Simulation summary

hexagonal AlCTi<sub>2</sub> (space group P6<sub>3</sub>/mmc), MAX-phase structure, in shear on (0001) along [1-100], other stresses relaxed | r2SCAN | interatomic distance of the most elongated Ti-Al neighbor pair at 0% applied shear strain 2.885 Å | interatomic distance of the most elongated Ti-Al neighbor pair at 1.4% applied shear strain 2.912 Å | interatomic distance of the most elongated Ti-Al neighbor pair at 3.5% applied shear strain 2.960 Å | interatomic distance of the most elongated Ti-Al neighbor pair at 7% applied shear strain 3.063 Å | interatomic distance of the most elongated Ti-Al neighbor pair at 8.8% applied shear strain 3.130 Å | interatomic distance of the most elongated Ti-Al neighbor pair at 10.5% applied shear strain 3.209 Å